Computed values

Calculations on Ti(OMe)4 adsorbed on Si(100)-(2×1), with one H on each dimer atom (coverage 0.85 per nm², intact) with r²SCAN+rVV10 yield a shortest non-bonded adsorbate Ti to surface H distance of 2.90 Å, a largest change in Ti–O bond distance upon adsorption of 0.026 Å and a largest change in C–O bond distance upon adsorption of 0.011 Å.